DFT results

Crystal & System & Theory & Remark & Result \\
\hline
gaseous GaMeI2 & name: diiodo(methyl)gallium & r²SCAN-D4//ωB97X-D3(BJ) & not checked against measurements; probably a little low, as the bonds to iodine come out too short & VEA 0.22 eV; vertical detachment energy of the anion 2.45 eV \\
gaseous PbI3 & name: lead triiodide & CCSD(T)//ωB97X-D3(BJ) & not checked against measurements; probably a little low, as the bonds to iodine come out too short & VEA 3.70 eV; vertical detachment energy of the anion 4.32 eV \\
gaseous Fe(acac) & name: (acetylacetonato)iron & ωB97M-V//ωB97X-D3(BJ) & not checked against measurements; a ground state's spin is unsure; not a one-electron transition, so may not be a spectrum's first strong band & VEA 0.49 eV \\
gaseous Ni(O2CH) & name: (formato)nickel & ωB97M-V//ωB97X-D3(BJ) & not checked against measurements; the double hybrid and the other functionals disagree & VEA 0.73 eV \\